Simulation summary

r2SCAN run on amorphous InGaZnO4, Ga atom (bonded to 5 O; 2.91 Å from the defect) at an O vacancy holding two H (charge +2; as one H on metal and a hydroxyl; the missing O was bonded to 2 In and 1 Zn; nearest metals In at 2.0 Å, In at 2.3 Å, Zn at 2.7 Å, Ga at 3.4 Å and Ga at 3.6 Å) (remark: not checked against measurements; a learned potential made the glass; the structure isn't a minimum in HSE06; without the cell's charged background, about 0.2 eV higher per unit of positive charge; with the core hole its sign may differ) finished: initial-state Ga 1s binding-energy shift (relative to its element's mean in the defect-free film) = 0.05 eV, initial-state Ga 1s binding-energy shift (relative to the same atom without the defect) = 0.12 eV